Calculated properties

Calculations on rhombohedral indium gallium aluminum oxide InGa2AlO6 (R3, no. 146) (ε_[1-100] = -2.25%, uniaxial) with LDA yield a volume of 9.8 Å³ per atom. With PBE, we obtain for L21 Ni2MnGa a density of states within about 0.2 eV of the Fermi level of 0.691 states/eV per atom, a mean Fermi velocity of 4.190 10⁵ m/s, a spin polarisation near the Fermi level of -32.46 % and a largest spin moment on one atom of 3.297 μB. In the lab, it shows an ordered moment of 3.05 μB (for Mn, 220 K, powder neutron diffraction).